Computed values

PBEsol run on Pd2SiGeS8 (P-1) (remark: doubtful: it includes the strain energy of another functional's geometry) finished: mixing energy relative to PdSiS₄ and PdGeS₄ in the C2/m structure = 1.987 meV/atom